Simulation summary

La2Y2Si2O [I4/mmm]; r²SCAN; number of 5d electrons per lanthanum atom in filled states 2.0; EF-referenced center of mass of the occupied La 5d partial DOS -1.84 eV; number of 4f electrons per lanthanum atom in filled states 0.1; EF-referenced center of mass of the occupied La 4f partial DOS -1.45 eV; number of 4d electrons per yttrium atom in filled states 1.8; EF-referenced center of mass of the occupied Y 4d partial DOS -3.25 eV
strontium aluminum silicide Sr2AlSi [No. 11]; r²SCAN; number of 3p electrons per aluminum atom in filled states 2.8; EF-referenced center of mass of the occupied Al 3p partial DOS -1.50 eV; number of 3p electrons per silicon atom in filled states 3.7; EF-referenced center of mass of the occupied Si 3p partial DOS -1.85 eV
Cu2FeIrO4 [P-3m1]; r2SCAN+U; number of 2p electrons per oxygen atom in filled states 5.1; occupied O 2p band center relative to the valence band maximum -5.51 eV
Ba3SrTe2O9 [P-3m1]; r²SCAN; number of 2p electrons per oxygen atom in filled states 5.1; EF-referenced center of mass of the occupied O 2p partial DOS -4.36 eV
calcium lanthanum antimonide Ca2La3Sb3 [No. 193]; r2SCAN+rVV10; number of 5d electrons per lanthanum atom in filled states 2.3; EF-referenced center of mass of the occupied La 5d partial DOS -1.89 eV; number of 4f electrons per lanthanum atom in filled states 0.1; EF-referenced center of mass of the occupied La 4f partial DOS -1.87 eV; number of 5s electrons per antimony atom in filled states 1.6; EF-referenced center of mass of the occupied Sb 5s partial DOS -9.56 eV
AcMoO3 [Imma]; r2SCAN+U; number of 6d electrons per actinium atom in filled states 1.1; occupied Ac 6d band center relative to the valence band maximum -4.15 eV; number of 5f electrons per actinium atom in filled states 0.4; occupied Ac 5f band center relative to the valence band maximum -3.65 eV; number of 4d electrons per molybdenum atom in filled states 4.1; occupied Mo 4d band center relative to the valence band maximum -2.81 eV
sodium lanthanum tungsten oxide Na5LaW4O16 [No. 88]; r²SCAN; number of 5d electrons per lanthanum atom in filled states 1.1; occupied La 5d band center relative to the valence band maximum -2.70 eV; number of 4f electrons per lanthanum atom in filled states 0.2; occupied La 4f band center relative to the valence band maximum -1.64 eV; number of 5d electrons per tungsten atom in filled states 3.2; occupied W 5d band center relative to the valence band maximum -3.31 eV
Rb3ThNp3Se8 [C2/m]; r2SCAN+rVV10; number of 5f electrons per neptunium atom in filled states 4.2; occupied Np 5f band center relative to the valence band maximum -0.65 eV; number of 4p electrons per selenium atom in filled states 4.7; occupied Se 4p band center relative to the valence band maximum -2.81 eV
intermetallic YPdAuSn [No. 216]; r²SCAN; number of 5s electrons per tin atom in filled states 1.4; EF-referenced center of mass of the occupied Sn 5s partial DOS -7.82 eV; number of 5p electrons per tin atom in filled states 3.0; EF-referenced center of mass of the occupied Sn 5p partial DOS -3.27 eV
Pd4Cu2Al [P1]; r²SCAN; number of 4d electrons per palladium atom in filled states 9.4; EF-referenced center of mass of the occupied Pd 4d partial DOS -3.00 eV; number of 3d electrons per copper atom in filled states 9.8; EF-referenced center of mass of the occupied Cu 3d partial DOS -2.52 eV; number of 3p electrons per aluminum atom in filled states 2.1; EF-referenced center of mass of the occupied Al 3p partial DOS -4.06 eV
sodium nickel manganese sulfide Na4NiMn3S8 [No. 166]; r²SCAN; number of 3d electrons per nickel atom in filled states 8.4; EF-referenced center of mass of the occupied Ni 3d partial DOS -2.42 eV; number of 3d electrons per manganese atom in filled states 5.2; EF-referenced center of mass of the occupied Mn 3d partial DOS -3.67 eV; number of 3p electrons per sulfur atom in filled states 4.9; EF-referenced center of mass of the occupied S 3p partial DOS -3.22 eV
AcScTeO6 [P312]; r²SCAN; number of 3d electrons per scandium atom in filled states 1.1; occupied Sc 3d band center relative to the valence band maximum -2.13 eV; number of 6d electrons per actinium atom in filled states 1.0; occupied Ac 6d band center relative to the valence band maximum -2.34 eV; number of 5f electrons per actinium atom in filled states 0.4; occupied Ac 5f band center relative to the valence band maximum -1.70 eV